Computed values

| Compound | Space group | System | Functional | Remark | Result |
|---|---|---|---|---|---|
| AuBiBr4 | Cmmm, orthorhombic | - | r²SCAN+D3(BJ) | doubtful | directional harmonic mean hole mass ⟨1/mh*⟩⁻¹ 0.997 mₑ |
| ScPb2TaO6 | Amm2, orthorhombic | - | r2SCAN | - | formation enthalpy -2.61 eV atom⁻¹ |
| MgCoO2 | P3m1, trigonal | - | rigid-ion Morse (force field) | not the ground state | elastic stiffness constant C44 40.01 GPa |
| SnNCl | P3m1, trigonal | -3% strain applied along the [1-100] axis | PBE+D3(BJ) | - | cell length a 3.354 Å; lattice parameter c 5.566 Å; ρ_calc 5.039 g/cc; average nearest-neighbor distance 2.233 Å; shortest center-to-vertex distance in the Cl coordination polyhedron 2.568 Å; maximum first-shell Cl–neighbour separation r_max 2.900 Å |
| CaTaO3 | Pm-3m | +0.75% uniaxial strain along [110] | SevenNet-l3i5 (machine-learned potential) | - | strain energy 0.176 meV atom⁻¹; stress along the uniaxial loading direction (positive for tension) 0.589 GPa |
| zinc-blende SiGe | - | - | PET-OMat-S (machine-learned potential) | - | ΔE relative to I-4m2 5.81 meV atom⁻¹ |
| Sn6Ge3Si | R3m, rhombohedral | - | PBE+SOC | doubtful: it includes the strain energy of another functional's geometry | formation enthalpy 0.10 eV atom⁻¹ |
| 2H-AlP | - | ε_biax = -1.2% in the (11-20) plane | GFN1-xTB (tight binding) | without LO-TO splitting | top zone-centre optical mode 384 cm^-1 |
| Sr2ZrHfO6 | P4/mmm | - | r2SCAN | doubtful | directional harmonic mean hole mass ⟨1/mh*⟩⁻¹ 1.312 mₑ |
| Ni2PdIn3 | Cmmm, orthorhombic | - | BLYP | - | calculated E_gap 0.00 eV |
| ε-ZrH2 | I4/mmm | - | PET-OMat-S (machine-learned potential) | - | elastic stiffness constant C44 22.85 GPa; νH 0.414; aggregate compressional wave velocity VP 5.382 km/s; polycrystalline transverse sound velocity 2.059 km/s; Debye temperature derived from elastic moduli 332.5 K |
| Hf2Zr3Se10 | I4/mmm, tetragonal | - | MACE-MPA-0 (machine-learned potential) | - | average volume per atom 23.7 Å^3/atom |
| BaCaTi2O6 | Fm-3m, cubic | - | r2SCAN | - | average volume per atom 12.1 Å^3/atom |
| H4MgZnO4 | C2/m, monoclinic | +1.5% axial strain along [010] at fixed cross-section | HSE06@PBE | - | calculated lowest direct bandgap 5.326 eV |
| Ru2Si | Pnma, orthorhombic | - | PBEsol | - | formation enthalpy -0.43 eV atom⁻¹ |
| PbSi5C6 | Cm, monoclinic | - | GLLB-SC | - | calculated E_gap 1.52 eV |
| rock-salt TaC | Fm-3m, cubic | +1.5% strain applied along the [001] axis | PBEsol | - | density of states within about 0.2 eV of the Fermi energy 0.317 states/eV per atom; ⟨vF⟩ 9.480 10⁵ m/s; strain energy 5.849 meV atom⁻¹; stress along the uniaxial loading direction (positive for tension) 11.11 GPa |
| NbTi3Si2Ge2 | Pmm2, orthorhombic | - | PBE | - | density of states within about 0.2 eV of the Fermi energy 0.541 states/eV per atom |
| D8m W5Si3 | - | - | PET-OMAD-S (machine-learned potential) | - | average volume per atom 14.2 Å^3/atom |
| HfZrO4 | Pmmn, orthorhombic | ε_biax = +1.6% in the (001) plane | MACE-MPA-0 (machine-learned potential) | - | average volume per atom 11.8 Å^3/atom |
| PbLi6Sc | R-3m, rhombohedral | fixed NaLi6Sc cell | PBE | - | density of states within about 0.2 eV of the Fermi energy 0.870 states/eV per atom |
| Ba3TiO5 | I4/mcm, tetragonal | ε_biax = +1% in the (110) plane | PBE | doubtful | directional harmonic mean hole mass ⟨1/mh*⟩⁻¹ 1.285 mₑ |
| 2H-NbS2 | P6_3/mmc, hexagonal | at p = 0.5 GPa | GFN1-xTB (tight binding) | doubtful: it relaxed to a cell whose proportions differ from the given one's by over 8% | average volume per atom 16.1 Å^3/atom |
| SnSSe | - | sheet, uniaxial Δa/a0 = -1.2%, with a the shortest lattice vector | PBEsol+SOC | doubtful | electron affinity (EA) 5.44 eV |
| Au2AlSn | P-6m2 | - | PBEsol | - | cell length a 4.098 Å; lattice parameter c 5.575 Å; ρ_calc 11.05 g/cc; average nearest-neighbor distance 2.708 Å; shortest center-to-vertex distance in the Sn coordination polyhedron 2.776 Å; maximum first-shell Sn–neighbour separation r_max 2.776 Å |
| Ag2ZnO2 | P21/c | +1% biaxial strain in the (100) plane | PET-OMat-S (machine-learned potential) | - | average volume per atom 15.1 Å^3/atom |
| CdZn2Te3 | P3m1, trigonal | -1% strain applied along the [1-100] axis | PBE | - | lowest zone-center optical phonon frequency (negative if imaginary) 30.79 cm^-1 |
| PtTeSe | P3m1, trigonal | - | rev-vdW-DF2 | - | average volume per atom 22.6 Å^3/atom |
| Se2S | C2, monoclinic | ε_biax = -2% in the (001) plane | r²SCAN+rVV10 | - | average volume per atom 25.3 Å^3/atom |
| Pb3FeTa2O9 | Cm | - | PBE+U | - | cell length a 5.825 Å; b-axis lattice constant 17.68 Å; lattice parameter c 4.103 Å; conventional-cell β 90.60 ° |
| SnAs | Fm-3m, cubic | fixed SnSb cell | PET-OMat-S (machine-learned potential) | - | aggregate compressional wave velocity VP 3.078 km/s; polycrystalline transverse sound velocity 2.026 km/s; Debye temperature derived from elastic moduli 213.7 K |
| TaW7 | P2/m, monoclinic | -0.75% strain applied along the [001] axis | PET-OMat-S (machine-learned potential) | - | strain energy 0.961 meV atom⁻¹; stress along the uniaxial loading direction (positive for tension) -2.523 GPa |